Calculated properties

| crystal | system | theory | remark | minimum bond distance r_min(Rh–Rh) [Å] | longest Rh–Rh bond length [Å] | smallest r(Rh–O) to the adsorbed species [Å] | d_max(Rh–O_ads) [Å] |
|---|---|---|---|---|---|---|---|
| uncovered (111) face of rhodium | surface Rh atom (bonded to 9 Rh, and to 2 O of the adsorbate; 0.1 Å above the adsorbate-free surface's top heavy atom; one of 2 alike) beside intact adsorbed RuO4, coverage = 1.01/nm2 | r2SCAN+rVV10 | partly dissociated, with a bond stretched by over 18%; at best metastable, as a reacted form is lower | 2.63 | 2.91 | 2.04 | 2.06 |